formula, symmetry, method, compression modulus [GPa]
GaInCuNiCo2Ti2, Pmm2, DFT-r2SCAN, 158
NbVO5, Cc, DFT-r2SCAN, 118
SnFr4Te4, I-42m, r²SCAN+rVV10, 14
Mo2GaFeNi2O8, Pmma, r²SCAN+U, 194
RhTaGe, Pnma, r²SCAN+D4, 241
Be13Si3B6C2, P1, DFT-r2SCAN, 171
Al2Mn, C2/c, DFT-r2SCAN, 93
Ga4PdCr6, P4/mmm, DFT-r2SCAN, 97
NiPd2, P4/mmm, DFT-r2SCAN, 188
CuAu-I-type Ga2SbAs, -, r²SCAN+rVV10, 64
Cr3CP, Cmcm, DFT-r2SCAN, 136
ZnCuO2, C2/m, r²SCAN+U, 156
MoZnN2, P6_3mc, DFT-r2SCAN, 259
Mn3NbZrSi, P-3m1, DFT-r2SCAN, 118
Fe3Al2B2, Cmmm, DFT-r2SCAN, 173
Y3GdCOCl4, P3m1, DFT-r2SCAN, 26